First-principles data

- Sn(NMe2)4 adsorbed on Ge(100)-(2×1), with one OH and one H on each dimer, and every OH on the same side of the row, coverage 0.78 per nm², intact: r2SCAN+rVV10 (remark: at best metastable, as a reacted form is lower in r2SCAN+rVV10) shortest bond from adsorbate Sn to surface O 2.63 Å, shortest hydrogen bond (O-H···N, from the surface's H to the acceptor) 1.67 Å, largest change in Sn-N bond length on adsorption 0.065 Å, largest change in C-N bond length on adsorption 0.016 Å